Q: What does r²SCAN give for the 12 Zn atoms in amorphous multicomponent oxide with In, Ga and Zn cations in a mole ratio of 3:2:1 (pristine, quenched model 4) (remark: not checked against measurements; a learned potential made the glass)?
A: The standard deviation of the initial-state Zn 1s core-level shift across atoms is 0.12 eV, the most negative Zn 1s core-level binding-energy shift from the average (initial-state approximation) is -0.19 eV and the largest positive deviation of the initial-state Zn 1s core-electron binding energy (CEBE) from its mean over the atoms is 0.20 eV.